crystal & symmetry & theory & result \\
\hline
SnZrTe4 & Cmc21, No. 36 & r2SCAN+rVV10 & zirconium 4d occupation number per atom 3.0; occupied Zr 4d band centre relative to the VBM -2.61 eV; tin 5s occupation number per atom 1.6; occupied Sn 5s band centre relative to the VBM -7.17 eV; tin 5p occupation number per atom 2.2; tellurium 5s occupation number per atom 1.8 \\
CuPuNa2Sb2 & Pmc21, No. 26 & r2SCAN+rVV10 & closest Cu–Sb contact distance 2.68 angstrom; closest Na–Sb contact distance 3.03 angstrom; closest Pu–Cu contact distance 3.08 angstrom \\
LaMg4Pt & Pmma & r2SCAN meta-GGA & B0 52 GPa \\
CoMn2Ge & P4/mmm, No. 123 & r2SCAN meta-GGA & Bader partial charge averaged over Mn sites 0.49 e; Bader partial charge averaged over Co sites -0.26 e; Bader partial charge averaged over Ge sites -0.72 e \\